DFT results

r2SCAN+rVV10 run on LiPaS3 (C2/m) finished: conduction-band effective mass at 2° from the a axis = 10 m₀, m_e* along b = 13 m₀, m_e* (2° from c*) = 16 m₀
r²SCAN run on monoclinic V3Bi2K3O12 (No. 15) finished: conduction-band effective mass at 8° from the c axis = 2.6 m₀, m_e* along b = 2.7 m₀, m_n* at 8° to the bc-plane normal = 14 m₀
r2SCAN+rVV10 run on monoclinic C6H5N3OS (No. 4) finished: m_n* at 2° to the bc-plane normal = 13 m₀, m_e* along b = 20 m₀
r2SCAN+rVV10 run on Tl2NpBr2Cl4 (C2/m) finished: conduction-band effective mass at 13° from the a axis = 10 m₀, m_e* (13° from c*) = 23 m₀, m_e* along b = 24 m₀